Computed values

Within HSE, CoNbO3 (No. 148) (remark: not the ground state) is found to have a theoretical band gap Eg of 1.3 eV. BaMgCu2 (R-3m) (on the lattice of BaMgAu2) was studied in GGA-PBEsol (remark: without LO-TO splitting), where its maximum zone-center phonon frequency (no LO-TO splitting) equals 238 cm⁻¹. LiHgI3 (No. 12) was studied in r²SCAN, where its theoretical band gap Eg equals 2.1 eV. EuZnSi (P63/mmc) was studied in GGA-PBEsol, where its density of states within about 0.2 eV of the Fermi energy equals 1.604 states/eV per atom, its spin polarisation in the vicinity of the Fermi level equals 92.76 % and its largest local spin magnetic moment μ_spin equals 6.765 Bohr magnetons. Within GGA-PBEsol, BaYAuTe3 (No. 63) is found to have an atomic volume of 31 Å^3/atom. Within r2SCAN+SOC, In5AlAs2Sb4 (No. 156) is found to have an atomic volume of 32 Å^3/atom. Within GGA-PBEsol, BiAlPAs (No. 9) is found to have a bulk elastic modulus of 45 GPa. Within GGA-PBEsol, RuAl (No. 198) (with the lattice vectors of PtAl) is found to have a λ of 0.452 and an electron mean free path at 300 K of 2.731 nm.